Within HSE06-D3(BJ)//r²SCAN+rVV10, the reaction Mo(CO)6 → Mo(CO)5* + CO on amorphous SiO2 slab terminated by 4.1 F per nm² (lateral cell area: 1.45 nm²) (remark: r2SCAN+rVV10 missed its lab check on barriers; one patch of a glass that a learned potential made; the saddle may be that of another motion; the slab has a lower form) is found to have an activation barrier (from the adsorbed state) of 1.59 eV and a transition-state energy (relative to the separated reactants) of 0.84 eV.